Calculated properties

r2SCAN meta-GGA run on Mn5Ga2Pb [I-4m2] (remark: not the ground state) finished: total magnetic moment per atom = 0.00 μB/atom
PET-OMat-S (machine-learned potential) run on Mg2NiPdO6 [R3] finished: average volume per atom = 10.2 Å³/atom
DFT (PBEsol) run on LiHfRhPb [F-43m] finished: average volume per atom = 16.8 Å³/atom
SOGGA11 run on MnPdO4 [P21/c] (remark: doubtful: it includes the strain energy of another functional's geometry) finished: E_form = -0.60 eV per atom
DFT-LDA run on La3Ag2NiGa2Sn [Amm2] finished: mean density of states in a window of roughly ±0.4 eV centred on EF = 0.685 states/eV per atom
DFT (PBEsol) run on Fr3RbCu4 [Pmmm], on the lattice of Fr3RbAu4 finished: bulk modulus B = 10 GPa
r2SCAN+D3(BJ) run on Pt3NiS8 [R-3m], under biaxial strain of +1.6% in the (10-10) plane finished: theoretical lowest direct band-gap energy E_dir = 0.455 eV
DFT-LDA run on NaClF6 [R-3] finished: average volume per atom = 11.3 Å³/atom